At the HISS level, In on Si's site near the interface of SiO2 on Si0.75Ge0.25(001) strained to Si (3.5 Å into the Si0.75Ge0.25 from interface 1) (remark: one site in one model; shallow levels aren't counted) shows a stable charge with the Fermi level at the VBM of Si0.75Ge0.25 of 0.00 e and a stable charge with the Fermi level at the CBM of Si0.75Ge0.25 of -1 e. At the TASK level, Pt on Si's site with added H near the interface of HfO2/SiO2 on Si0.75Ge0.25(001) strained to Si (3.1 Å into the Si0.75Ge0.25 from interface 1, the upper (001) face of Si0.75Ge0.25 against SiO2) (remark: one site in one model; shallow levels aren't counted) shows a stable charge with the Fermi level at the VBM of Si0.75Ge0.25 of 0.00 e and a stable charge with the Fermi level at the CBM of Si0.75Ge0.25 of -1 e.